formula	symmetry	method	remark	energy of mixing from Ta2MoGa2 and Ta2MoZn2 in the P4/mbm structure [meV/atom]
Ta4Mo2Zn3Ga	Amm2	SG4	doubtful: the cell and its end members may not have kept one structure	-24.80
Ga3Mo2Ta4Zn	Amm2	DFT (r2SCAN)	doubtful: the cell and its end members may not have kept one structure	-26.57